Calculated properties

| Formula | Symmetry | Method | Remark | Highest zone-center phonon frequency [cm⁻¹] |
|---|---|---|---|---|
| tetragonal Ti3VCo4 | P4/mmm | MACE-MPA-0 (machine-learned potential) | without LO-TO splitting | 308 |